Calculated properties

Compound  Symmetry  Case  experiment  Functional  Calculated band gap [eV]
L12 Co₃Ta  Pm3̄m  (111) plane strained biaxially by +1.6%  -  GGA-PBEsol  0.00
tetragonal diiron boride  -  -  band gap 0 eV (a metal, no gap)  HSE06  0.00